Computed values

compound  space group  functional  remark  result
HfZr2WCl12  R-3m  DFT-r2SCAN  doubtful: it includes the strain energy of another functional's geometry  E_form -1.51 eV atom⁻¹
LaTiRu2O6  R3  MACE-MPA-0 (machine-learned potential)  -  atomic volume 12.1 Å^3/atom